Compound  Symmetry  Case  Functional  Remark  Result
Sr8Pd23NbO32  Imm2  -  r2SCAN meta-GGA  -  mean atomic volume 12.6 Å^3/atom
FeCo5  P-62m, #189  -  r2SCAN meta-GGA  -  calculated energy gap 0.00 eV
YTl2(010) surface  Cmmm, #65  -  the study of adsorption in BEEF-vdW (on RPBE's structures)  -  σ_BEEF-vdW(ΔE_ads(O)) 0.54 eV
Heusler Ni2MnSn  Fm-3m, #225  -  r2SCAN meta-GGA  -  mass per unit volume 8.86 g/cm³; energy relative to competing phases 11 meV/atom; atomization energy per atom 4.19 eV/atom; electronic DOS g(E_F) 0.50 per eV per atom
Sr5Si2P  I4/mcm, #140  -  r2SCAN meta-GGA  -  mean atomic volume 30.9 Å^3/atom
ErPtAs  P63/mmc, #194  -  r2SCAN meta-GGA  -  mean atomic volume 19.6 Å^3/atom
MnIr2  C2/m  neutral Mn vacancy, Mn-rich  r2SCAN meta-GGA  -  formation enthalpy 2.38 eV
ZnBeGe2N4  Pc, #7  -  HSE06 hybrid DFT  -  formation enthalpy -0.45 eV/atom
RuBe8Ge3Si4P16  I-4  -  r2SCAN meta-GGA  -  magnetization M 0.00 μB/atom
Fe5CoAl6  P2/m, #10  -  r2SCAN meta-GGA  the magnetic order is undecided  magnetization M 0.00 μB/atom
Lu5NiPb3(11-20) surface  P63/mcm, #193  non-spin-polarized  r2SCAN+rVV10  -  surface energy 1.25 J m-2
CuZn3InS5  P1, #1  -  r2SCAN meta-GGA  -  mean atomic volume 20.2 Å^3/atom
TaTe3  Cmcm, #63  -  r2SCAN+D4  -  magnetization M 0.00 μB/atom
Ag2MgTe2  P-3m1, #164  -  r2SCAN+rVV10  -  modulus of elasticity in shear 22 GPa; Young modulus 59 GPa
SrMg2Ga2N4  Cm, #8  -  HSE06 with spin-orbit coupling where it matters, averaged at 300 K, over all directions  -  HSE06 mean hole effective mass m_h* 2.24 mₑ
Ca3In2Br8  C2/m  -  HSE06 hybrid DFT  -  calculated energy gap 4.23 eV
Zn15MoO16  Cm, #8  -  r2SCAN meta-GGA  -  mass per unit volume 5.71 g/cm³; energy relative to competing phases 102 meV/atom; atomization energy per atom 3.82 eV/atom; electronic DOS g(E_F) 0.04 per eV per atom
Tl2Cu2SnTe4(001) surface  Ibam, #72  -  r2SCAN+rVV10  -  surface energy 0.43 J m-2
SrO2  I4/mmm, #139  -  HSE06 hybrid DFT  -  calculated E_g^dir 4.67 eV
LiBa4Ta3O12  Im-3m, #229  -  r2SCAN meta-GGA  -  mass per unit volume 7.73 g/cm³; energy relative to competing phases 45 meV/atom; atomization energy per atom 6.59 eV/atom
La2ZnBi4  P-4m2  -  r2SCAN meta-GGA  -  calculated energy gap 0.00 eV
ZrTa2N  P4/nmm, #129  indium dissolved at low concentration  r2SCAN meta-GGA  -  enthalpy of solution of In 0.78 eV; dissolution energy of indium at saturation 1.06 eV; In impurity relaxation volume Ω_rel 2.7 Å^3
Al2Te5  C2/m  -  optB86b-vdW  -  magnetization M 0.00 μB/atom
Lu4Zr3O12  P-1, #2  -  r2SCAN meta-GGA  -  bulk elastic modulus 181 GPa